Cr (space group Im-3m), no spin
functional: r2SCAN
formation energy: 0.26 eV/atom

ruthenium trioxide (RuO3) (space group P6_322)
functional: r2SCAN+rVV10
formation energy: -0.89 eV/atom

Co2MgSc3 (space group R-3m)
functional: r2SCAN
formation energy: -0.03 eV/atom

In3Se (space group R-3m)
functional: r2SCAN+rVV10
formation energy: -0.28 eV/atom